Simulation summary

AgGa<sub>2</sub>AsSeS (space group C222<sub>1</sub>, no. 20)
functional: M06-SX
remark: doubtful: it includes the strain energy of another functional's geometry
energy of mixing from AgGa2AsSe2 and AgGa2AsS2 in the I-4m2 structure: -3.693 meV/atom